Simulation summary

According to r2SCAN meta-GGA, K3NdO8V2 (space group P21/m) has a heat of formation of -2.8 eV/atom.

According to HSE06+D3, Ge2P2Se6 (space group P21/c) has a heat of formation of -0.2 eV/atom.

At the r2SCAN+rVV10 level, F2N8Y6Zr3 (space group R-3m) shows a heat of formation of -2.3 eV/atom.

At the r2SCAN meta-GGA level, B4Bi2NaTa11 (space group Pmm2) shows a heat of formation of -0.4 eV/atom.